First-principles data

Compound	Symmetry	Functional	Mean atoms-in-molecules (AIM) charge on Nb [e]	Mean atoms-in-molecules (AIM) charge on Fe [e]	Mean atoms-in-molecules (AIM) charge on Al [e]
Al5Fe6Nb	Immm	r2SCAN	0.82	-1.34	1.44